Relaxed structures from a DFT study of the gas-phase oxidative addition IrH(CO)3 + CH3OH → IrH2(CH3O)(CO)3

They can include metastable forms and fragments. Learned potentials proposed many of the starting structures.

A free molecule (4 C, 5 H, 1 Ir and 4 O atoms, singlet), relaxed in ωB97X-D3(BJ):
14
pbc="F F F"
Ir 0.555 0.258 0.387
C -1.947 -0.348 -1.057
H -1.905 0.615 -1.605
H -2.483 -1.077 -1.693
H -2.556 -0.18 -0.146
O -0.676 -0.863 -0.77
C 1.876 -0.072 -1.102
O 2.534 -0.225 -2.007
C 0.737 -1.451 1.443
O 0.725 -2.415 2.032
C 1.597 1.407 1.475
O 2.17 2.142 2.13
H -0.698 0.639 1.317
H 0.072 1.57 -0.404
